Formula & Space group & Case & Method & Remark & Result \\
\hline
IrPd$_{2}$CoGe$_{8}$ & C2, monoclinic & at a pressure of 9 GPa & DFT (r2SCAN) & - & density of states N(E) averaged over approximately E$_{F}$ ± 0.4 eV 0.263 states/eV per atom \\
InHf$_{2}$N & P6$_{3}$/mmc, hexagonal & - & HSE12 & - & density of states N(E) averaged over approximately E$_{F}$ ± 0.2 eV 0.244 states/eV per atom \\
Zr4HfSiN2 & P-6m2 & - & r2SCAN+rVV10 & - & cell volume per atom 17 Å3/atom \\
SbNO$_{2}$H$_{6}$ & Cmmm, orthorhombic & - & DFT (r2SCAN) & - & density of states N(E) averaged over approximately E$_{F}$ ± 0.2 eV 0.615 states/eV per atom \\
Sr3MnFeO7 & Cmcm & - & SevenNet-l3i5 (machine-learned potential) & not the ground state & G$_{VRH}$ 51.97 GPa; Hill-averaged Young's modulus 135.6 GPa; maximum phonon frequency at Γ (simulation cell) 542.0 cm⁻¹; energy per atom referenced to the I4mm atomic arrangement -17.39 meV atom⁻¹; Poisson's ratio (Voigt–Reuss–Hill average) 0.305; longitudinal acoustic velocity (polycrystalline average) 5.981 km/s \\
Mg$_{3}$BN$_{3}$ & P4/mmm, tetragonal & uniaxial strain ∥ [001]: +1% & MS1 & - & E$_{strain}$ 0.760 meV atom⁻¹; uniaxial stress (tension positive) 2.609 GPa \\
SnGe4Se5 & C2/m & +0.5% uniaxial strain along [100] & hybrid DFT (HSE06) & - & theoretical band gap E$_{g}$ 0.0 eV \\
ordered Zr$_{0.75}$Hf$_{0.25}$O$_{2}$ & Pmm2, orthorhombic & - & DFT (r2SCAN) & - & electron effective mass m* 0.87 m0 \\
Al$_{2}$STe$_{2}$ & Imm2, orthorhombic & - & DFT-PBEsol & - & K$_{0}$ 25 GPa \\
AgCo4 & I4/m & - & PET-OMat-S (machine-learned potential) & - & G$_{VRH}$ 59.48 GPa; Hill-averaged Young's modulus 158.7 GPa; C11 226.3 GPa; C12 111.2 GPa; C13 139.4 GPa; C33 204.8 GPa \\
RhCo$_{5}$Mo$_{2}$ & Amm2, orthorhombic & +1% (010) biaxial strain & hybrid DFT (HSE06) & - & net spin moment 0.8 Bohr magnetons per atom \\
TiNbN & P4/nmm & - & DFT-PBEsol & - & E$_{f}$ -1.2 eV atom⁻¹ \\
Sn$_{3}$Ni$_{4}$CoY$_{2}$ & P-4m2, tetragonal & - & DFT-PBEsol & doubtful & net spin moment 0.2 Bohr magnetons per atom \\
NiCuAl$_{4}$Ru$_{6}$ & P3m1, trigonal & with the lattice vectors of Ru$_{6}$Co$_{4}$CuNi & DFT-PBEsol & - & density of states N(E) averaged over approximately E$_{F}$ ± 0.4 eV 0.627 states/eV per atom \\
ZnIr$_{2}$Hf$_{2}$ & P4/mbm, tetragonal & - & DFT (LDA) & doubtful: it includes the strain energy of another functional's geometry & E$_{f}$ -0.6 eV atom⁻¹ \\
PtRhMo$_{2}$ & Cmmm, orthorhombic & - & DFT-PBEsol & - & cell volume per atom 15 Å3/atom \\
In$_{3}$Co$_{2}$Mn & P4/mmm, tetragonal & - & rVV10 & - & density of states N(E) averaged over approximately E$_{F}$ ± 0.2 eV 0.739 states/eV per atom; spin polarization near the Fermi level -11.94 %; maximum local spin moment 3.139 μB \\
Ag5PO4F2 & Amm2 & +3% uniaxial strain along [100], other dimensions held & hybrid DFT (HSE06) & - & theoretical band gap E$_{g}$ 1.7 eV \\
N & P6$_{3}$/mmc, hexagonal & at a pressure of 1.5 GPa & HSE06+D3 & - & cell volume per atom 18 Å3/atom \\
CsCl-type TiCu & - & - & DFT-PBEsol & - & density of states N(E) averaged over approximately E$_{F}$ ± 0.2 eV 0.908 states/eV per atom; Fermi-surface average of v$_{F}$ 2.831 10⁵ m/s; spin polarization near the Fermi level -1.69 %; maximum local spin moment 0.585 μB \\
MnPt$_{6}$Cr & P4/mmm, tetragonal & - & HLE17 & - & net spin moment 1.1 Bohr magnetons per atom \\
IrLa$_{6}$O$_{12}$ & R-3, rhombohedral & - & hybrid DFT (HSE06) & doubtful: the run may have ended in a false, metastable or unconverged electronic or spin state & net spin moment 0.1 Bohr magnetons per atom \\
Al$_{2}$CuNiRu & P3m1, trigonal & at a pressure of 3 GPa & DFT (r2SCAN) & doubtful: the average over energy may be far from the value at the Fermi level itself, and can even change the other way & density of states N(E) averaged over approximately E$_{F}$ ± 0.2 eV 0.394 states/eV per atom \\
LiIr2AgO6 & R3 & - & DFT-PBEsol & - & cell volume per atom 11 Å3/atom \\